Crystal	Symmetry	Case	Functional	Remark	Result
VNi2Ag	#123	-	r2SCAN	-	density of states within about 0.2 eV of the Fermi level 0.918 states/eV per atom; mean Fermi velocity 2.960 10⁵ m/s
YCoC	#131	-	PBEsol	-	density of states within about 0.4 eV of the Fermi level 0.679 states/eV per atom; spin polarisation near the Fermi level -22.18 %; largest spin moment on one atom 0.330 μB
rock-salt SrO	Fm-3m	-2.4% uniaxial strain along [111]	r2SCAN+D4	-	energy relative to the unstrained cell 4.181 meV/atom; uniaxial stress, positive in tension -3.192 GPa
SrCa3S4	P4/mmm	+1.5% uniaxial strain along [110]	PBEsol	-	static dielectric constant 12.7
ZrMoSi2	#26	-	r2SCAN	-	density of states within about 0.4 eV of the Fermi level 0.608 states/eV per atom
Na3LuF6	#146	-	PET-MAD-S 1.6+D3(BJ) (machine-learned potential)	-	bulk modulus 52 GPa
InGaTe	P3m1	-	PBEsol	-	formation energy -0.15 eV/atom
ZrCu2Ga	Fm-3m	-0.75% uniaxial strain along [111]	SCAN+rVV10	-	volume 14.5 Å³/atom
TaRuRh2	#123	-	HSE06	without LO-TO splitting	highest zone-center phonon frequency 230 cm-1
TiTe3	P21/m	-	r2SCAN+D3(BJ)	-	density 6.598 g/cm³; mean distance to the nearest neighbour 2.805 Å; lattice constant a 5.891 Å; lattice constant b 3.742 Å; lattice constant c 9.968 Å; β of the conventional cell 99.45 °
ZrIrCoAl	F-43m	-	RPA@PBEsol	doubtful: it includes the strain energy of another functional's geometry	formation energy -0.73 eV/atom
ZrSiC2	#156	(0001) in-plane biaxial strain of -1.2%	r2SCAN0	-	computed band gap 2.03 eV